Simulation summary

Within GAM, Pt4Co2Cu2Fe [Cm] (remark: doubtful: it includes the strain energy of another functional's geometry) is found to have an energy of mixing from Fe3Co2Pt4 and Cu3Co2Pt4 in the C2/m structure of 5.752 meV/atom.